Crystal; System; Functional; Remark; Areal number density of film N to electrode Mo contacts [per nm²]; Minimum N(film)–Mo(electrode) interatomic distance d_min [Å]; Average contact length d_avg from nitrogen in the film to molybdenum in the electrode [Å]; Areal number density of film Al to electrode Mo contacts [per nm²]; Minimum Al(film)–Mo(electrode) interatomic distance d_min [Å]; Average contact length d_avg from aluminum in the film to molybdenum in the electrode [Å]
Mo(110)/w-Al0.67Sc0.33N(0001)/Mo(110) capacitor in short circuit; 8 cation planes thick, ordered alloy with zigzag chains of the rarer cation, bcc Mo strained to fit the film, single domain, with Si in place of all the outermost cations at its top interface, polarized away from the top interface, at the interface that the polarization points toward; r2SCAN+rVV10; "not checked against measurements; an interface reacted"; 1.2; 2.63; 2.63; 19.3; 2.75; 3.01